PBEsol gives Li$_2$VSeS [Cmm2, No. 35] (SL with (m, n) = (2, 2)) a magnetic moment per atom of 0.49 Bohr magnetons per atom. LDA gives CoCuAs2P2 [P-1] (2 + 2 superlattice) an E$_{form}$ of -0.18 eV per atom. PBE predicts that ordered BaTe$_{0.25}$Se$_{0.75}$ [Pm$\bar{3}$m, No. 221] has a volume per atom of 39.0 A^3/atom. PBE gives ZrMoGe$_2$Si$_2$ [Amm2, No. 38] an electronic density of states near the Fermi level (within about 0.4 eV) of 0.418 states/eV per atom.